DFT results

At the r2SCAN + SOC level, Li2ThAs2 (P-3m1) shows a r2SCAN gap with SOC of 1.31 eV.
According to r2SCAN + SOC, rhombohedral LuBiO<sub>3</sub> (R-3, No. 148) has a r2SCAN gap with SOC of 2.74 eV.
According to r2SCAN + SOC, SrCaAt4 (P2/m) has a r2SCAN gap with SOC of 2.62 eV.
At the r2SCAN + SOC level, Cs2HgBr3Cl (Immm) shows a r2SCAN gap with SOC of 1.44 eV.
According to r2SCAN + SOC, Rb4H2IBr (P2/m) has a r2SCAN gap with SOC of 3.75 eV.
According to r2SCAN + SOC, AcRe2O8Br (C2/m) has a r2SCAN gap with SOC of 2.89 eV.
At the r2SCAN + SOC level, trigonal Cs<sub>2</sub>RbI<sub>3</sub> (P-3m1, No. 164) shows a r2SCAN gap with SOC of 4.23 eV.
According to r2SCAN + SOC, monoclinic Mg<sub>3</sub>ZrTi<sub>2</sub>N<sub>6</sub> (C2/m, No. 12) has a r2SCAN gap with SOC of 0.86 eV.
At the r2SCAN + SOC level, orthorhombic CsK<sub>2</sub>TeCl (Cmcm, No. 63) shows a r2SCAN gap with SOC of 2.22 eV.
According to r2SCAN + SOC, KCuO2 (Cmcm) has a r2SCAN gap with SOC of 1.27 eV.
At the r2SCAN + SOC level, orthorhombic KRhSnO<sub>4</sub> (Imma, No. 74) shows a r2SCAN gap with SOC of 1.63 eV.
According to r2SCAN + SOC, Sr2Hf3S8 (C2/m) has a r2SCAN gap with SOC of 2.03 eV.